Compound; Case; Functional; Remark; Result
HfO2/nitrided SiO2 on Si(001); "O atom (bonded to 2 Hf at 1.93 to 1.94 Å with an angle of 128°; 5.1 Å into the amorphous HfO2 from the SiO2/HfO2 interface nearest the channel's upper face) in a stack"; r²SCAN ΔSCF on HSE06 geometries; "atoms' shifts narrowly missed their lab check; one small model of the interface; includes this model's interface dipole"; O 1s binding energy minus its mean inside the amorphous SiO2 on the top side of the channel -1.90 eV
amorphous indium-zinc oxide (1:2 In:Zn); "In atom (neighbours O at 2.08, 2.12, 2.14, 2.17 and 2.18 Å; nearest metal Zn at 3.05 Å; 5.16 Å from the defect) at an O vacancy (charge +1; the missing O was bonded to 3 Zn; nearest metals Zn at 1.7 Å, Zn at 1.8 Å, Zn at 2.1 Å, Zn at 2.9 Å and Zn at 3.2 Å)"; HSE06 on r²SCAN geometries; "not checked against measurements; a learned potential made the glass; it may ionize in a larger cell; this method's Ga and In couplings were 30 to 70% too small in two measured radicals; the isotropic part lacks core polarization; this form is never the stable one in HSE06"; "isotropic hyperfine interaction with the indium-115 nucleus 92.0 MHz; weakest principal hyperfine coupling to the indium-115 nucleus 88.0 MHz; principal hyperfine parameter Aii of ¹¹⁵In (second largest in magnitude) 88.0 MHz; ¹¹⁵In hyperfine coupling tensor principal component (largest in magnitude) 100 MHz"
wurtzite AlN with Y on 16.7% of the cation sites; (0001) film at -1% biaxial strain, one quasi-random Al40Y8N48 cell, single domain; r2SCAN; not checked against measurements; "elastic constant C11 328 GPa; elastic constant C12 147 GPa; elastic constant C13 120 GPa; elastic constant C33 309 GPa; elastic constant C44 91 GPa"
polar orthorhombic (Pca21) Hf0.5Zr0.5O2 with La on 6.25% of the cation sites and compensating vacancies on 1.56% of the O sites; (111) film at +2% biaxial strain, one quasi-random Hf15Zr15La2O63 cell, uniform polarization reversal with oxygen crossing the cation planes, through Pbcm; r²SCAN+rVV10; not checked against measurements; "polarisation switching barrier 145.6 meV per formula unit; E_reversed − E_initial (dopants fixed in place) 0.1 meV per formula unit; c-axis spontaneous polarization, half the polarization change on switching 68.9 μC/cm²; out-of-plane spontaneous polarization 39.1 μC/cm²"
gas-phase ion-pair formation e⁻ + ZrCl3(OEt) → ZrCl3⁻ + OEt⁺ (rearranged) + e⁻; -; r²SCAN-D4//ωB97X-D3(BJ); "not checked against measurements; a ground state's spin is unsure"; 0 K thermochemical threshold energy 9.98 eV
amorphous InGaZnO_x (In/Ga/Zn molar ratio 5/1/3); "In atom (with a share of the trapped electrons; neighbours O at 2.15, 2.26, 2.29, 2.38 and 2.65 Å; nearest metal In at 3.04 Å; 4.92 Å from the defect) at an O vacancy holding one H (charge -1; as H on metal; the missing O was bonded to 3 In and 1 Zn; nearest metals In at 1.7 Å, Zn at 2.1 Å, In at 2.5 Å, In at 2.6 Å and In at 3.4 Å)"; r²SCAN ΔSCF; "not checked against measurements; a learned potential made the glass; it may ionize in a larger cell; metals trap two of the electrons, and in HSE06 such forms are almost never as stable as charge +1; without the cell's charged background, about 0.2 eV higher per unit of positive charge"; ΔEB(In 3d) with respect to the pristine-film In average -0.23 eV
amorphous indium-gallium oxide (2:1 In:Ga); "O atom (neighbours Ga at 1.84 Å (which has 4 O), In at 2.13 Å (5 O), In at 2.23 Å (5 O); 2.42 Å from the defect) at interstitial H (charge -1; as H on metal; nearest metals In at 1.9 Å, In at 2.0 Å, In at 2.4 Å, Ga at 2.7 Å and Ga at 3.2 Å)"; r²SCAN ΔSCF; "not checked against measurements; a learned potential made the glass; usually not the lowest form at this charge; without the cell's charged background, about 0.2 eV higher per unit of positive charge"; ΔEB(O 1s) with respect to the pristine-film O average -0.88 eV
amorphous InGaZnO_x (In/Ga/Zn molar ratio 2/1/1); "In atom (bonded to 4 O; 3.34 Å from the defect) at an O vacancy holding one H (charge +1; as H on metal; the missing O was bonded to 3 In and 1 Zn; nearest metals In at 1.9 Å, In at 2.5 Å, Zn at 2.6 Å, In at 2.7 Å and In at 3.3 Å)"; HSE06 on r²SCAN geometries; "such values missed their lab check, which had only other elements; a learned potential made the glass; includes a lasting rearrangement of the glass; the sign means little, as η is near 1"; C_Q (e²qQ/h) of ¹¹⁵In -247 MHz
tetragonal (P42/nmc) Hf0.5Zr0.5O2 with Ce on 12.5% of the cation sites; clamped to the polar phase's (001) plane at -2% biaxial strain, in its own lowest orientation, one quasi-random Hf14Zr14Ce4O64 cell; r²SCAN+rVV10; -; "CN_eff(Ce) 7.6; mean bond distance of Ce to its bonded neighbours 2.296 Å; CN_eff(Hf) 6.5; mean bond distance of Hf to its bonded neighbours 2.134 Å; CN_eff(Zr) 6.7; mean bond distance of Zr to its bonded neighbours 2.152 Å"
(In, Ta) co-doped TiO2 in the α-PbO2 structure (1 In and 1 Ta on Ti sites per 8 f.u.); relaxed to zero stress, lowest-energy configuration sampled; HSE06 on r²SCAN+rVV10 geometries; "the same calculation in r2SCAN+rVV10 missed its lab check; these methods wrongly put other TiO2 phases below rutile; the α-PbO2-type cell's phonons weren't tested"; energy relative to rutile -28.5 meV per formula unit
amorphous InGaZnO_x (In/Ga/Zn molar ratio 1/1/2); "O atom (bonded to 1 In and 2 Ga; 3.29 Å from the defect) at interstitial H (charge +1; as a hydroxyl; nearest metals In at 2.5 Å, Zn at 2.5 Å, Zn at 2.5 Å, Ga at 2.9 Å and In at 3.2 Å)"; r2SCAN; "not checked against measurements; a learned potential made the glass; without the cell's charged background, about 0.2 eV higher per unit of positive charge; with the core hole its sign may differ"; "O 1s binding energy shift without final-state effects, relative to the O average in the defect-free film 0.46 eV; change in the atom's initial-state O 1s binding energy on introducing the defect -0.01 eV"
amorphous HfO2 surface with an OH density of 6.7 nm⁻²; etch step *Hf + *OH + HF(g) → *Hf-F + H2O(g) (HF turning OH into H2O), 1.19 nm² slab cell; rev-vdW-DF2//r²SCAN+rVV10; "not checked against measurements; one patch of a glass that a learned potential made; other bonds change too"; "ΔEr from isolated reactants to desorbed products -0.54 eV; reaction energy before product desorption, relative to the separated reactants -1.37 eV"